With r2SCAN+U, we obtain for monoclinic Ba2LaPuO6 (space group P2_1/c) an energy above hull of 0.0 meV/atom and a density of 7.18 g/cm³.
With DFT-r2SCAN, we obtain for orthorhombic TiMnAl (space group Amm2) a volume of 15.2 Å³ per atom.
Calculations on tetragonal Ca2MgPt3Ge4 (space group P-4m2) with DFT-r2SCAN yield a field gradient Vzz (Ca) of 1.30 ×10²¹ V/m², a field gradient's asymmetry (Ca) of 0.13, a quadrupole coupling size (Ca) of 1.28 MHz, a highest NQR line (Ca) of 0.273 MHz, a field gradient Vzz (Mg) of -0.11 ×10²¹ V/m² and a field gradient's asymmetry (Mg) of 0.00.
Calculations on tetragonal NdRh2Si2 (space group I4/mmm) with DFT-r2SCAN yield an absorption of a small sphere in water (400 to 700 nm) of 21 μm²/μm³ and an absorption of a small sphere in water (700 to 1350 nm) of 5.3 μm²/μm³.
With DFT-r2SCAN, we obtain for NiCu5In2 (space group P4/mmm) an electrons per atom (filled shells, In 5p) of 2.8 and a band centre from the Fermi level (filled shells, In 5p) of -3.86 eV.
Calculations on tetragonal MnNi9Sn2 (space group P4/mmm) with DFT-r2SCAN yield a computed band gap with spin-orbit coupling of 0.00 eV.
Calculations on tetragonal RbK2Mn2F7 (space group I4/mmm) with DFT-HSE06 yield a computed least direct gap of 5.20 eV.
Calculations on LaY2Pd2 (space group P4/mbm) with DFT-r2SCAN yield a resistivity times mean free path along worst axis of 19.6 ×10⁻¹⁶ Ω m².
Calculations on orthorhombic La3RuPd2 (space group Cmmm) with DFT-r2SCAN yield a nearest neighbours (La–Ru) of 2.98 Å and a nearest neighbours (La–Pd) of 3.10 Å.
Calculations on K4ScNp3O12 (space group Im-3m) with r2SCAN shifted to the HSE06 gap yield a refractive index at long wavelengths of 2.10, an electronic permittivity of 4.41, a refractive index at 589 nm of 2.21, an onset of direct absorption at 1 per μm of 2.70 eV, a computed onset above band gap of 0.22 eV and an onset of direct absorption at 10 per μm of 2.89 eV.
Calculations on ZrTiInN (space group P-3m1) with DFT-r2SCAN yield a nearest neighbours (Ti–N) of 2.12 Å, a nearest neighbours (Zr–N) of 2.25 Å and a nearest neighbours (Ti–In) of 3.00 Å.
Calculations on tetragonal YCo2Sb2 (space group P4/nmm) with DFT-r2SCAN yield a unscreened plasma energy of free electrons of 4.04 eV, a least unscreened plasma energy over polarisations of 3.27 eV, a lowest plasmon of 16.90 eV, a sunlight absorbed by an opaque piece of 50 %, a daylight through a 10 nm film of 34 % and a width of hyperbolic range of 0.00 eV.
With DFT-r2SCAN, we obtain for tetragonal La4Ga2O (space group I4/mmm) a mean interband ε2 from 800 to 2500 nm of 30.
Calculations on tetragonal CoRh2Ir9 (space group P4/mmm) with DFT-r2SCAN yield a log moment slope with log volume of 1.59 and a hydrostatic bulk modulus of 341 GPa.
With r2SCAN+rVV10, we obtain for triclinic InICl2 (space group P-1) an electron mass within layers of 1.7 m_e, an electron density of states mass of 3.5 m_e, an effective density of conduction states at 300 K of 1.6e+20 per cm³, a distance to the next conduction band of 0.49 eV, a hole mass of 2.2 m_e and a hole mass within layers of 4.2 m_e.
With DFT-r2SCAN, we obtain for rhombohedral Y8C3NSe4 (space group R-3m) a mean Bader basin volume (Y) of 14.6 Å³, a mean Bader basin volume (C) of 21.3 Å³, a mean Bader basin volume (N) of 18.9 Å³ and a mean Bader basin volume (Se) of 29.4 Å³.